Calculated properties

When NaSb3O8 (P2, No. 3) is calculated with LDA, the computed band gap is 1.44 eV. When KLiMg2H6 (P312) is calculated with HSE06, the computed band gap is 4.37 eV. When NdIr2B2 (Fddd, No. 70) is calculated with PBE (remark: 4f levels left out), the computed band gap is 0.00 eV. We ran r2SCAN on KUTaO6 (Cmme, No. 67) and found that its computed band gap is 2.67 eV. When TlScZrS6 (C2/m, No. 12) is calculated with HSE06, the computed band gap is 1.84 eV. We ran r2SCAN on Ti2TaC2 (Fddd, No. 70) and found that its computed band gap is 0.00 eV. We ran GW (G0W0@r2SCAN) on TlCaI3 (Cmcm, No. 63) (start: r²SCAN) and found that its computed band gap is 5.12 eV. When Ge2W5As2Te10 (P-6m2, No. 187) is calculated with r2SCAN+rVV10, the computed band gap is 0.75 eV. We ran HSE06 on Li2CaThSe4 (Pm, No. 6) and found that its computed band gap is 2.97 eV. We ran HSE06 with spin-orbit coupling on CdInAsS (R3m, No. 160) and found that its computed band gap is 0.74 eV. We ran HSEsol on RbLuHfO4 (R3m) and found that its computed band gap is 5.47 eV. When Li4MgSn2S7 (Cc, No. 9) is calculated with r2SCAN, the computed band gap is 2.83 eV. When Cu2BeI4 (I-4, No. 82) is calculated with HSE06, the computed band gap is 3.78 eV. We ran HSE06 on Tl5O2I (P2_1/m, No. 11) and found that its computed band gap is 1.11 eV. When erbium chloride (C2/m, No. 12) is calculated with HSE06 (remark: 4f levels left out), the computed band gap is 5.97 eV. When Cs3LuBr6 (P21/c) is calculated with r2SCAN+rVV10, the computed band gap is 5.10 eV. We ran HSE06 on YAcCl6 (P-6, No. 174) and found that its computed band gap is 5.82 eV. When elpasolite cesium silver bismuth chloride is calculated with r2SCANh, the computed band gap is 2.85 eV. Measurements on it find a band gap of 2.77 eV (elpasolite (double perovskite), powder, indirect). When Sr3VN3 (Cmcm, No. 63) is calculated with HSE06, the computed band gap is 1.82 eV. We ran r2SCAN on NaCaYS3 (Imm2, No. 44) and found that its computed band gap is 2.49 eV. We ran r2SCAN+rVV10 on BiSiS3 (Pc, No. 7) and found that its computed band gap is 1.68 eV. When HgTcO4 (R-3, No. 148) is calculated with HSE06, the computed band gap is 3.64 eV. We ran r2SCAN on YRh2Al2 (P4/nmm, No. 129) and found that its computed band gap is 0.00 eV. We ran r2SCAN on ThBe2Ge2 (I4/mmm) and found that its computed band gap is 0.00 eV. When CsCuTh(CN2)3 (P6_3, No. 173) is calculated with r2SCANh, the computed band gap is 3.18 eV. We ran HSEsol on cesium lead bromide (P6_3mc, No. 186) and found that its computed band gap is 3.71 eV. We ran r2SCAN+rVV10 on Rb2CuNiCl6 (Cmmm, No. 65) and found that its computed band gap is 0.40 eV. We ran PBE on cryolite-type sodium hexafluorovanadate(III) and found that its computed band gap is 0.36 eV. We ran HSE06 on LiSrBi (P6_3/mmc, No. 194) and found that its computed band gap is 1.13 eV. We ran HSE06 on Cs3TaS4 (Pnma) and found that its computed band gap is 3.95 eV. When NaCa4Sb3 (I4/mcm, No. 140) is calculated with PBE, the computed band gap is 0.00 eV. We ran DD-r2SCANH on LiMgH3 (R3c, No. 161) and found that its computed band gap is 6.46 eV.